Crystal, Case, Functional, Remark, ΔE relative to wurtzite [meV per formula unit]
cubic zinc-blende GaN with 4.17% of the cations substituted by La, "zero pressure, one Ga46La2N48 SQS", r²SCAN, not checked against measurements, 20.0